| Compound | Symmetry | Functional | Maximum thickness-shear electromechanical coupling coefficient k² [%] | Maximum e31,f of a clamped film [C/m2] | Energy harvesting figure of merit in the optimum orientation [GPa] |
|---|---|---|---|---|---|
| beta-silver(I) iodide | - | r2SCAN+rVV10 and r2SCAN | 10.7 | 0.33 | 1.9 |
| BeHgS2 | Pmn2_1, orthorhombic | r2SCAN meta-GGA | 4.6 | 0.49 | 2.2 |
| SrAl12O19 | P63mc | r2SCAN meta-GGA | 1.8 | 0.41 | 1.8 |
| AlCu2InTe4 | I-42m, tetragonal | r2SCAN+rVV10 and r2SCAN | 0.0 | 0.04 | 0.01 |
| chalcopyrite BeSnAs2 | I-42d | r2SCAN meta-GGA | 0.1 | 0.07 | 0 |
| InV3O8 | P1 | r2SCAN+U and HSE06 | 10.5 | 1.15 | 9.4 |
| Cu2Er2O5 | Pna2_1, orthorhombic | r2SCAN and HSE06 | 0.0 | 0.12 | 0.13 |
| Cd3MgTe4 | P-43m, cubic | r2SCAN+rVV10 and r2SCAN | 0.7 | 0.12 | 0.2 |
| epsilon-vanadium oxyphosphate | Cc, monoclinic | r2SCAN meta-GGA | 13.7 | 0.83 | 6.7 |
| zinc diarsenide | I4_122, tetragonal | r2SCAN meta-GGA | 0.6 | 0.35 | 0.68 |
| half-Heusler BiCoHf | F-43m, cubic | r2SCAN meta-GGA | 2.9 | 0.84 | 3.0 |
| GeLi8O6 | P6_3cm, hexagonal | r2SCAN meta-GGA | 0.0 | 0.05 | 0.03 |
| CaN4P2 | Cc, monoclinic | r2SCAN meta-GGA | 21.8 | 1.54 | 23.0 |
| Ag2BaF2Se2Sr | P4mm, tetragonal | r2SCAN meta-GGA | 0.6 | 0.16 | 0.24 |
| AsInSeSn | P3m1, trigonal | r2SCAN+rVV10 and r2SCAN | 0.7 | 0.23 | 0.49 |
| calcium zinc oxysulfide | P6_3mc, hexagonal | r2SCAN meta-GGA | 8.2 | 0.86 | 8.0 |
| FeS4Zr2 | Cm, monoclinic | r2SCAN and PBEsol+U | 1.7 | 0.56 | 0.87 |
| BiO8V2Y | I-4m2, tetragonal | r2SCAN meta-GGA | 0.3 | 0.52 | 1.0 |
| Sr4GeTe5 | I4 | r2SCAN+rVV10 and r2SCAN | 8.6 | 0.95 | 2.7 |
| Ag2H12N4O4S | P-42_1c, tetragonal | r2SCAN+rVV10 and r2SCAN | 0.2 | 0.05 | 0.04 |
| α-platinum(IV) oxide | P6_3mc, hexagonal | r2SCAN+rVV10 and r2SCAN | 0.5 | 0.13 | 0.24 |
| H7Mg2Sm | P4_12_12, tetragonal | r2SCAN meta-GGA | 0.0 | 0.03 | 0 |
| GaHfSbO6 | P42nm | r2SCAN meta-GGA | 0.6 | 0.39 | 1.1 |
| CdInPSe | R3m, rhombohedral | r2SCAN+rVV10 and r2SCAN | 0.6 | 0.15 | 0.2 |